Simulation summary

Co5Cu (Amm2) was studied in r²SCAN, where its states at the Fermi level per eV per atom of its element (Co 3d) equals 0.67 and its states at the Fermi level per eV per atom of its element (Cu 3d) equals 0.11.

Within r²SCAN, Ni2InGa5 (Immm) is found to have a states at the Fermi level per eV per atom of its element (Ni 3d) of 0.38, a states at the Fermi level per eV per atom of its element (In 5s) of 0.084, a states at the Fermi level per eV per atom of its element (In 5p) of 0.25, a states at the Fermi level per eV per atom of its element (Ga 4s) of 0.076 and a states at the Fermi level per eV per atom of its element (Ga 4p) of 0.19.

Ta6CoGa2 (P-62m) was studied in r²SCAN, where its states at the Fermi level per eV per atom of its element (Ta 5d) equals 0.59, its states at the Fermi level per eV per atom of its element (Co 3d) equals 0.59, its states at the Fermi level per eV per atom of its element (Ga 4s) equals 0.008 and its states at the Fermi level per eV per atom of its element (Ga 4p) equals 0.10.

Eu2LuS3 (P-3m1) was studied in r²SCAN, where its states at the Fermi level per eV per atom of its element (Eu 5d) equals 0.29, its states at the Fermi level per eV per atom of its element (Eu 4f) equals 0.21, its states at the Fermi level per eV per atom of its element (Lu 5d) equals 0.56, its states at the Fermi level per eV per atom of its element (Lu 4f) equals 0.001 and its states at the Fermi level per eV per atom of its element (S 3p) equals 0.048.

Within r²SCAN, Sr5Ga2Ge (I4/mcm) is found to have a states at the Fermi level per eV per atom of its element (Sr 4d) of 0.40, a states at the Fermi level per eV per atom of its element (Ga 4s) of 0.009, a states at the Fermi level per eV per atom of its element (Ga 4p) of 0.52, a states at the Fermi level per eV per atom of its element (Ge 4s) of 0.006 and a states at the Fermi level per eV per atom of its element (Ge 4p) of 0.43.

Pd2GaBi (Pmmn) was studied in r²SCAN, where its states at the Fermi level per eV per atom of its element (Pd 4d) equals 0.21, its states at the Fermi level per eV per atom of its element (Ga 4s) equals 0.089, its states at the Fermi level per eV per atom of its element (Ga 4p) equals 0.35, its states at the Fermi level per eV per atom of its element (Bi 6s) equals 0.060 and its states at the Fermi level per eV per atom of its element (Bi 6p) equals 0.48.

Within r²SCAN, Er2Fe17C3 (R-3m) is found to have a states at the Fermi level per eV per atom of its element (Er 5d) of 0.49, a states at the Fermi level per eV per atom of its element (Fe 3d) of 0.41 and a states at the Fermi level per eV per atom of its element (C 2p) of 0.61.

Within r²SCAN, AgMnTeO6 (P-31c) is found to have a states at the Fermi level per eV per atom of its element (Ag 4d) of 1.17, a states at the Fermi level per eV per atom of its element (Mn 3d) of 0.20, a states at the Fermi level per eV per atom of its element (Te 5s) of 0.005, a states at the Fermi level per eV per atom of its element (Te 5p) of 0.028 and a states at the Fermi level per eV per atom of its element (O 2p) of 0.19.

Within r²SCAN, SrPd5 (P6/mmm) is found to have a states at the Fermi level per eV per atom of its element (Sr 4d) of 0.18 and a states at the Fermi level per eV per atom of its element (Pd 4d) of 0.90.

Within r²SCAN, Zr2AgZn (P4/mmm) is found to have a states at the Fermi level per eV per atom of its element (Zr 4d) of 1.29, a states at the Fermi level per eV per atom of its element (Ag 4d) of 0.083 and a states at the Fermi level per eV per atom of its element (Zn 3d) of 0.021.

Within r2SCAN+rVV10, BaTaSe3 (P63/mmc) is found to have a states at the Fermi level per eV per atom of its element (Ba 5d) of 0.15, a states at the Fermi level per eV per atom of its element (Ta 5d) of 0.73 and a states at the Fermi level per eV per atom of its element (Se 4p) of 0.11.

HoPd2Ge2 (I4/mmm) was studied in r²SCAN, where its states at the Fermi level per eV per atom of its element (Ho 5d) equals 0.66, its states at the Fermi level per eV per atom of its element (Pd 4d) equals 0.35, its states at the Fermi level per eV per atom of its element (Ge 4s) equals 0.046 and its states at the Fermi level per eV per atom of its element (Ge 4p) equals 0.34.

Hf6PtBi (Pm-3) was studied in r²SCAN, where its states at the Fermi level per eV per atom of its element (Hf 5d) equals 0.72, its states at the Fermi level per eV per atom of its element (Pt 5d) equals 0.13, its states at the Fermi level per eV per atom of its element (Bi 6s) equals 0.019 and its states at the Fermi level per eV per atom of its element (Bi 6p) equals 0.14.

Within r²SCAN, Ag7S5 (C2/m) is found to have a states at the Fermi level per eV per atom of its element (Ag 4d) of 0.15 and a states at the Fermi level per eV per atom of its element (S 3p) of 0.49.

Within r²SCAN, Ni4Zn9 (I-43m) is found to have a states at the Fermi level per eV per atom of its element (Ni 3d) of 1.03 and a states at the Fermi level per eV per atom of its element (Zn 3d) of 0.009.

Within r2SCAN+rVV10, NpSn2S4 (Cmmm) is found to have a states at the Fermi level per eV per atom of its element (Np 6d) of 0.018, a states at the Fermi level per eV per atom of its element (Np 5f) of 0.44, a states at the Fermi level per eV per atom of its element (Sn 5s) of 0.006, a states at the Fermi level per eV per atom of its element (Sn 5p) of 0.015 and a states at the Fermi level per eV per atom of its element (S 3p) of 0.010.

Within r2SCAN+rVV10, Y6PtTe3Se2 (C2/m) is found to have a states at the Fermi level per eV per atom of its element (Y 4d) of 0.70, a states at the Fermi level per eV per atom of its element (Pt 5d) of 0.12, a states at the Fermi level per eV per atom of its element (Te 5s) of 0.005, a states at the Fermi level per eV per atom of its element (Te 5p) of 0.088 and a states at the Fermi level per eV per atom of its element (Se 4p) of 0.046.

Within r²SCAN, Ba3PtGe3 (C2/m) is found to have a states at the Fermi level per eV per atom of its element (Ba 5d) of 0.31, a states at the Fermi level per eV per atom of its element (Pt 5d) of 0.26, a states at the Fermi level per eV per atom of its element (Ge 4s) of 0.015 and a states at the Fermi level per eV per atom of its element (Ge 4p) of 0.36.

La2Ni2Al (Immm) was studied in r²SCAN, where its states at the Fermi level per eV per atom of its element (La 5d) equals 0.78, its states at the Fermi level per eV per atom of its element (La 4f) equals 0.096, its states at the Fermi level per eV per atom of its element (Ni 3d) equals 0.48 and its states at the Fermi level per eV per atom of its element (Al 3p) equals 0.64.

AsTe (P-3m1) was studied in r2SCAN+rVV10, where its states at the Fermi level per eV per atom of its element (As 4s) equals 0.005, its states at the Fermi level per eV per atom of its element (As 4p) equals 0.046, its states at the Fermi level per eV per atom of its element (Te 5s) equals 0.004 and its states at the Fermi level per eV per atom of its element (Te 5p) equals 0.029.

ZrAgB (R3m) was studied in r²SCAN, where its states at the Fermi level per eV per atom of its element (Zr 4d) equals 0.66, its states at the Fermi level per eV per atom of its element (Ag 4d) equals 0.032 and its states at the Fermi level per eV per atom of its element (B 2p) equals 0.074.

Nb5VW2 (I4/mmm) was studied in r²SCAN, where its states at the Fermi level per eV per atom of its element (Nb 4d) equals 0.84, its states at the Fermi level per eV per atom of its element (V 3d) equals 1.22 and its states at the Fermi level per eV per atom of its element (W 5d) equals 0.88.

AgAu7In2Bi2 (C2/m) was studied in r²SCAN, where its states at the Fermi level per eV per atom of its element (Ag 4d) equals 0.043, its states at the Fermi level per eV per atom of its element (Au 5d) equals 0.098, its states at the Fermi level per eV per atom of its element (In 5s) equals 0.12, its states at the Fermi level per eV per atom of its element (In 5p) equals 0.45, its states at the Fermi level per eV per atom of its element (Bi 6s) equals 0.024 and its states at the Fermi level per eV per atom of its element (Bi 6p) equals 0.68.

Y4Ni2AlGe4 (C2/m) was studied in r²SCAN, where its states at the Fermi level per eV per atom of its element (Y 4d) equals 0.37, its states at the Fermi level per eV per atom of its element (Ni 3d) equals 0.45, its states at the Fermi level per eV per atom of its element (Al 3p) equals 0.17, its states at the Fermi level per eV per atom of its element (Ge 4s) equals 0.013 and its states at the Fermi level per eV per atom of its element (Ge 4p) equals 0.19.

CaNi4Sn12 (Im-3) was studied in r²SCAN, where its states at the Fermi level per eV per atom of its element (Ca 3d) equals 0.28, its states at the Fermi level per eV per atom of its element (Ni 3d) equals 0.26, its states at the Fermi level per eV per atom of its element (Sn 5s) equals 0.050 and its states at the Fermi level per eV per atom of its element (Sn 5p) equals 0.42.

Cu5Te6 (C2/m) was studied in r²SCAN, where its states at the Fermi level per eV per atom of its element (Cu 3d) equals 0.21, its states at the Fermi level per eV per atom of its element (Te 5s) equals 0.013 and its states at the Fermi level per eV per atom of its element (Te 5p) equals 0.73.

YCuGa (Pnma) was studied in r²SCAN, where its states at the Fermi level per eV per atom of its element (Y 4d) equals 0.73, its states at the Fermi level per eV per atom of its element (Cu 3d) equals 0.13, its states at the Fermi level per eV per atom of its element (Ga 4s) equals 0.021 and its states at the Fermi level per eV per atom of its element (Ga 4p) equals 0.55.

Within r²SCAN, MoNiSi (Pnma) is found to have a states at the Fermi level per eV per atom of its element (Mo 4d) of 0.98, a states at the Fermi level per eV per atom of its element (Ni 3d) of 0.50 and a states at the Fermi level per eV per atom of its element (Si 3p) of 0.098.

Within r²SCAN, Mg8Ag2In (Imm2) is found to have a states at the Fermi level per eV per atom of its element (Ag 4d) of 0.021, a states at the Fermi level per eV per atom of its element (In 5s) of 0.059 and a states at the Fermi level per eV per atom of its element (In 5p) of 0.48.

Zr3Ru5B2 (P4/mbm) was studied in r²SCAN, where its states at the Fermi level per eV per atom of its element (Zr 4d) equals 0.43, its states at the Fermi level per eV per atom of its element (Ru 4d) equals 0.53 and its states at the Fermi level per eV per atom of its element (B 2p) equals 0.19.

Within r²SCAN, BaCu2BSe4 (I-42m) is found to have a states at the Fermi level per eV per atom of its element (Ba 5d) of 0.10, a states at the Fermi level per eV per atom of its element (Cu 3d) of 0.78, a states at the Fermi level per eV per atom of its element (B 2p) of 0.076 and a states at the Fermi level per eV per atom of its element (Se 4p) of 0.71.

LaScIn2 (P4/mmm) was studied in r²SCAN, where its states at the Fermi level per eV per atom of its element (La 5d) equals 0.74, its states at the Fermi level per eV per atom of its element (La 4f) equals 0.14, its states at the Fermi level per eV per atom of its element (Sc 3d) equals 0.69, its states at the Fermi level per eV per atom of its element (In 5s) equals 0.059 and its states at the Fermi level per eV per atom of its element (In 5p) equals 0.28.